According to r2SCAN, a free-standing 1.19 nm thick (101) film of MoSi2 (space group I4/mmm) (12 atomic layers, both faces Si-terminated and cut 0.99 Å above the next Mo layer, with 7.4 F atoms/nm² adsorbed in an ordered layer on the top face) has a F height above the topmost atom of the film of 1.20 Å and a minimum distance between adsorbed F and its nearest Si neighbor of 1.67 Å.